Computed values

## Ca2Co2AgAuGe4 (C222)
PBEsol+DMFT results
remark: not the ground state
largest screened d-shell local moment in the paramagnetic phase: 0.743 μ_B
maximum short-time (τ = 0) d-shell moment: 1.520 μ_B
quasiparticle mass renormalization: 1.998

## Ir2CoNi (C2/m), +0.75% [100] uniaxial strain
r2SCAN results
lowest zone-centre optic mode frequency (negative when imaginary): 112.6 cm-1

## MgHgSn2As3P (P1), under biaxial strain of +2.25% in the (001) plane
HSE06 results
calculated E_gap: 0.48 eV

## Cs2GeF2Cl4 (I4/mmm)
HSE06 results
calculated E_gap: 4.56 eV

## Sn4TiS4Se6 (P3m1)
r²SCAN0 results
calculated smallest valence-to-conduction band gap at the same k-point: 2.122 eV

## BaSeBr (Immm)
PBEsol results
average volume per atom: 35.2 Å^3/atom

## Hf2SnN (P63/mmc), same cell size and shape as Hf2GeN
PBEsol results
near-Fermi-level density of states (DOS, window half-width ≈ 0.2 eV): 0.372 states/eV per atom

## Al3N2P (P3m1)
vdW-DF3-opt2 results
average volume per atom: 13.4 Å^3/atom

## Sr2AuGa3 (P-6m2)
r2SCAN results
near-Fermi-level density of states (DOS, window half-width ≈ 0.2 eV): 0.636 states/eV per atom
polarization-averaged intraband plasma energy: 4.566 eV
Drude ħω_p (ab-plane component): 4.677 eV
c-axis unscreened plasma energy: 4.337 eV
orientationally averaged ρλ figure of merit: 14.49 10⁻¹⁶ Ω m²
basal-plane ρλ: 14.46 10⁻¹⁶ Ω m²

## HfRuVN3 (Imm2)
TM results
remark: doubtful: a missing or small moment may come from starting with too little spin, or none
enthalpy of formation: -0.79 eV atom⁻¹

## PbSi6C (P-42m)
GFN1-xTB (tight binding) results
remark: without LO-TO splitting
highest-frequency Γ mode without LO–TO splitting: 434 cm-1

## Hf2SnSb3 (P-4m2), +2.25% biaxial strain in the (100) plane
AM05 results
near-Fermi-level density of states (DOS, window half-width ≈ 0.2 eV): 0.390 states/eV per atom

## Al (aluminium) (P-62m)
HISS results
remark: doubtful: differences from other cells or methods may come from unequal k-meshes, smearings or other settings
near-Fermi-level density of states (DOS, window half-width ≈ 0.2 eV): 0.390 states/eV per atom

## Pb3WO6 (C2/m)
HSE06 results
theoretical density: 9.579 g/cm³
mean nearest-neighbour distance: 2.074 Å
lattice parameter along the a axis: 9.977 Å
lattice parameter b: 5.789 Å
c-axis lattice parameter: 6.385 Å
lattice parameter β (conventional cell): 122.1 deg

## Rb2AuCuSe2 (C2/m)
WC results
enthalpy of formation: -0.68 eV atom⁻¹

## NaBiHf2O6 (R3), +3% [11-20] uniaxial strain
PBEsol results
average volume per atom: 13.5 Å^3/atom